Calculated properties

According to r²SCAN, Ca3Ni4In7 (space group C2/m) has a calculated energy band gap of 0.00 eV.

At the r²SCAN level, Yb5Ru19P12 (space group P-62m, #189) shows a formation energy per atom of -0.86 eV per atom.

According to r²SCAN, K2Cu3InF12 (space group C2/m, #12) has a net spin moment of 0.00 μ_B/atom.

At the r2SCAN+rVV10 level, Ba2SnBi4 (space group I4/mmm, #139) shows an average volume of barium atoms by Bader partitioning of 28.5 Å^3, an average volume of tin atoms by Bader partitioning of 32.2 Å^3 and an average volume of bismuth atoms by Bader partitioning of 41.2 Å^3.